Compound; Space group; Theory; Magnetic moment per atom [μB/atom]
Sc3Hg4C; R-3, #148; r2SCAN; 0.00
LiOH·H2O; C2/m, #12; r²SCAN+rVV10; 0.00